Calculated properties

## GaO (P41212), (001) surface, 13.5 Å film
WC results
E_vac − E_F: 5.3 eV